Simulation summary

HSE run on theta-Al2O3 (C2/m, monoclinic), Al vacancy, charge -1, spin 1, on the Al site with 4 O at a mean 1.77 Å, about C2h symmetry, nucleus: Al with 6 O at 1.89 to 1.96 Å, part of the defect, 3.61 Å from the atom with the most spin finished: quadrupole coupling constant C_Q(²⁷Al) = 6.64 MHz, nuclear quadrupole coupling asymmetry η = 0.46, site spin magnetisation (Voronoi-cell integration) = -0.001 electrons